Computed values

At the HSE06 level, Gd₆TeO₁₂ (R-3, #148) shows a volume of 14.2 Å³/atom. According to PET-OMat-S (machine-learned potential), ZnIn₆SnN₈ (P-42m, #111) has a formation energy of 0.05 eV/atom. According to HSE03, Co₂NiAl (P4/mmm, #123) (-1% uniaxial strain along [110]) has a volume of 11.6 Å³/atom. At the r²SCAN level, Ag₂SiSe₂Te (Cmc2₁, #36) shows an electron effective mass of 0.13 m_e.